Computed values

Task: estimate the DFT (r2SCAN) result for LiNbO3 (LN) (R3c) (LiNbO3 prototype, [0001] tensile loading, all other stresses zero).
Answer: true stress at 1% tensile strain 1.99 GPa, true stress at 2.5% tensile strain 5.01 GPa, true stress at 5% tensile strain 9.84 GPa, true stress at 7.5% tensile strain 14.3 GPa and true stress at 10% tensile strain 18.2 GPa

Task: estimate the DFT (r2SCAN) result for TaN (P-6m2) (WC-type structure, under a constant hydrostatic pressure of 8 GPa, in tension along [2-1-10], other stresses relaxed, stress and strain counted from the hydrostatic state).
Answer: true stress at 15% tensile strain 61.9 GPa, true stress at 17.5% tensile strain 66.5 GPa, true stress at 20% tensile strain 69.7 GPa, true stress at 22.5% tensile strain 70.9 GPa, true stress at 25% tensile strain 70.8 GPa and true stress at 26.2% tensile strain 70.5 GPa

Q: What does RPBE give for Mo (molybdenum) (Im-3m) (one-dimensional strain normal to (110), laterally clamped) (remark: past the first instability in r2SCAN)?
A: The true stress at 21% tensile strain is 39.5 GPa, the true stress at 24% tensile strain is 40.7 GPa, the true stress at 27% tensile strain is 41.1 GPa, the true stress at 30% tensile strain is 40.9 GPa, the true stress at 33% tensile strain is 40.4 GPa and the true stress at 36% tensile strain is 39.6 GPa.

Task: estimate the DFT (r2SCAN) result for Ge (Fd-3m) (in uniaxial strain normal to (110), lateral lattice held).
Answer: true stress at 1.2% tensile strain 1.76 GPa, true stress at 3% tensile strain 4.12 GPa, true stress at 6% tensile strain 7.46 GPa, true stress at 9% tensile strain 9.98 GPa, true stress at 12% tensile strain 12.0 GPa and true stress at 15% tensile strain 13.4 GPa

Q: What does DFT-PBEsol give for Cu (copper) (Fm-3m) (under uniaxial tension along [221], all other stress components relaxed)?
A: The true stress at 10% tensile strain is 4.45 GPa.

Q: What does DFT (r2SCAN) give for Si (elemental silicon) (Fd-3m) (uniaxial tension along [111] superimposed on a constant hydrostatic tensile stress of 2 GPa, other stress components relaxed, stress and strain relative to the hydrostatic state)?
A: The true stress at 1% tensile strain is 1.83 GPa, the true stress at 2.5% tensile strain is 4.48 GPa, the true stress at 5% tensile strain is 8.55 GPa, the true stress at 7.5% tensile strain is 12.1 GPa, the true stress at 10% tensile strain is 15.1 GPa and the true stress at 12.5% tensile strain is 17.3 GPa.

Task: estimate the DFT (r2SCAN) result for NiAl (nickel monoaluminide) (Pm-3m) (uniaxial tension along [100] superimposed on a constant hydrostatic pressure of 4 GPa, other stress components relaxed, stress and strain relative to the hydrostatic state) (remark: past the first instability in r2SCAN).
Answer: true stress at 40% tensile strain 35.6 GPa, true stress at 42.5% tensile strain 38.6 GPa, true stress at 45% tensile strain 41.2 GPa, true stress at 47.5% tensile strain 43.4 GPa, true stress at 50% tensile strain 45.3 GPa and true stress at 52.5% tensile strain 46.8 GPa

Q: What does DFT (r2SCAN) give for Al (Fm-3m) (in tension along [100], other stresses relaxed) (remark: past the first instability in r2SCAN)?
A: The true stress at 20% tensile strain is 13.2 GPa, the true stress at 22.5% tensile strain is 14.1 GPa, the true stress at 25% tensile strain is 14.7 GPa, the true stress at 27.5% tensile strain is 15.1 GPa, the true stress at 30% tensile strain is 15.3 GPa and the true stress at 32.5% tensile strain is 15.3 GPa.

Task: estimate the RPBE result for WSi2 (I4/mmm) (C11b structure, in tension along [101], other stresses relaxed) (remark: past the first instability in r2SCAN).
Answer: true stress at 12.5% tensile strain 33.3 GPa, true stress at 15% tensile strain 34.2 GPa, true stress at 17.5% tensile strain 33.6 GPa and true stress at 20% tensile strain 30.8 GPa

Task: estimate the DFT (r2SCAN) result for TaC (Fm-3m) (in tension along [100], other stresses relaxed).
Answer: true stress at 1% tensile strain 7.16 GPa, true stress at 2.5% tensile strain 15.9 GPa and true stress at 5% tensile strain 26.8 GPa

Task: estimate the DFT (r2SCAN) result for W (Im-3m) (in tension along [110], other stresses relaxed) (remark: past the first instability in r2SCAN).
Answer: true stress at 22.5% tensile strain 52.7 GPa, true stress at 25% tensile strain 53.8 GPa, true stress at 27.5% tensile strain 54.3 GPa, true stress at 30% tensile strain 54.1 GPa, true stress at 32.5% tensile strain 53.5 GPa and true stress at 35% tensile strain 52.3 GPa

Q: What does DFT (r2SCAN) give for GaAs (gallium(III) arsenide) (F-43m) (under uniaxial tension along [100], all other stress components relaxed)?
A: The true stress at 15% tensile strain is 13.8 GPa, the true stress at 17.5% tensile strain is 15.8 GPa, the true stress at 20% tensile strain is 17.4 GPa, the true stress at 22.5% tensile strain is 18.8 GPa, the true stress at 25% tensile strain is 19.7 GPa and the true stress at 27.5% tensile strain is 20.4 GPa.